[RPBE] Rb2Ti2Se5 (C2/m), (001) surface (remark: relaxed again to a c axis 8% longer than its try's): RPBE adsorption energy of H = 0.67 eV
[RPBE] BaAg (Pnma) (remark: relaxed again to a volume 9% larger than its try's): RPBE adsorption energy of H = -0.307 eV, energy of adsorption of CO (GGA-RPBE) = -0.71 eV, RPBE adsorption energy difference ΔE_H − ΔE_CO = 0.41 eV
[RPBE] ThNi2Zn9 (I41/amd) (remark: −0.60 eV on another face): RPBE adsorption energy of H = -0.214 eV
[RPBE] L12 MnPt3, (111) surface: RPBE adsorption energy of H = -0.38 eV, energy of adsorption of CH3 (GGA-RPBE) = 0.74 eV, RPBE adsorption energy difference ΔE_H − ΔE_CH3 = -1.12 eV
[RPBE] Sr3Cd2Sn3 (Cmcm), (010) surface: RPBE adsorption energy of H = 0.12 eV
[RPBE] Ba2Pt4As2P (I-4m2), (114) surface: RPBE adsorption energy of H = -0.12 eV, energy of adsorption of CO (GGA-RPBE) = -1.169 eV, RPBE adsorption energy difference ΔE_H − ΔE_CO = 1.05 eV
[RPBE] Ba2In2Sb3 (C2/m), (10-1) surface (remark: relaxed again to a volume 8% larger than its try's): RPBE adsorption energy of H = 0.18 eV, energy of adsorption of OH (GGA-RPBE) = -0.38 eV, RPBE adsorption energy difference ΔE_H − ΔE_OH = 0.56 eV
[RPBE] Mn2CoB2 (Cmmm), (111) surface: RPBE adsorption energy of H = -0.645 eV, energy of adsorption of CO (GGA-RPBE) = -1.47 eV, RPBE adsorption energy difference ΔE_H − ΔE_CO = 0.83 eV